Crystal & Space group & Method & Result \\
\hline
AgBr2ClHg & P21/m & r²SCAN+rVV10 shifted to the HSE06 gap & long-wavelength limit of the optical refractive index n∞ 2.14; optical permittivity ε_opt 4.56; 589 nm refractive index 2.31; static electronic birefringence 0.389; refractive-index anisotropy at 589 nm 0.612; photon energy hν at the 1 per micron onset of direct absorption 1.91 eV \\
Ag4Ca3Zn4 & C2/m & r2SCAN & interband imaginary permittivity ε″ at 3 eV 3.3; interband imaginary permittivity ε″ at 5 eV 3.5 \\
Rh5Sc & Cmmm & r2SCAN & zz component of the Sc electric-field-gradient tensor in its principal axis system -0.68 ×10²¹ V/m²; EFG asymmetry (Sc) 0.88; magnitude of the Sc quadrupole coupling constant 3.62 MHz; highest-frequency Sc NQR line 0.712 MHz \\
GaPd6Sb & P4/mmm & r2SCAN & real relative permittivity (n² − k²) at 633 nm -5.0; imaginary part of the dielectric constant at a wavelength of 633 nm 38 \\
AsPd & P63/mmc & r2SCAN & cell volume per atom 17.4 Å3/atom \\
K3Sc2RhO6 & C2/m & r2SCAN & electron effective mass at 12° from [10−1] 2.6 m_e; me*[010] 7.2 m_e; electron effective mass at 3° from [101] 13 m_e \\
LaCo2SbN & Cmcm & r2SCAN & g(EF) 0.52 per eV per atom \\
Rb2RhS2 & Immm & r²SCAN+rVV10 & distance to the convex hull 19 meV/atom; atomisation energy per atom 3.69 eV per atom; calculated density 4.36 g/cm³ \\
Bi2OSr4 & I4/mmm & r²SCAN+rVV10 & heat of formation -1.74 eV per atom \\
Ni4PtW & F-43m & r2SCAN & average W Bader charge 1.08 e; average Ni Bader charge -0.09 e; average Pt Bader charge -0.73 e \\
Al2NNiZr3 & Fd-3m & r2SCAN & Zr-4d N(EF) per eV per Zr atom 0.45; Ni-3d N(EF) per eV per Ni atom 0.19; Al-3p N(EF) per eV per Al atom 0.11; N-2p N(EF) per eV per N atom 0.033 \\
Ru5GaAl4 & P4/mmm & r2SCAN & interband imaginary permittivity ε″ at 0.5 eV 18; interband imaginary permittivity ε″ at 0.75 eV 5.5; interband imaginary permittivity ε″ at 1 eV 2.8; interband imaginary permittivity ε″ at 1.25 eV 1.8; interband imaginary permittivity ε″ at 1.5 eV 1.2; interband imaginary permittivity ε″ at 2 eV 2.3 \\